Calculated properties

Calculations on the (110) surface of Si [Fd-3m] (19.2 Å slab, with a stepped cut in a cell of 7.69 × 10.88 Å, on one of the slab's two faces, for the Si atom 1.29 Å below the outermost atom) with r2SCAN meta-GGA (remark: the clean faces are a reconstruction, which may need heat to form) yield a Bader charge (the lower of its 2 distinct values) of 0.02 e, a Bader charge (the higher of its 2 distinct values) of 0.03 e, a shortest Si-Si distance (the lower of its 2 distinct values) of 2.441 Å and a shortest Si-Si distance (the higher of its 2 distinct values) of 2.443 Å.

With r2SCAN meta-GGA, we obtain for the (210) surface plane of ZrN [No. 225] (15.4 Å thick slab, stepped cut, 4.59 × 10.25 Å surface cell, topmost N atom) (remark: r2SCAN probably overstates the clean faces' magnetism) a Bader charge of -1.85 e, a shortest N-Zr distance of 2.218 Å and an atomic magnetic moment of 0.00 μB.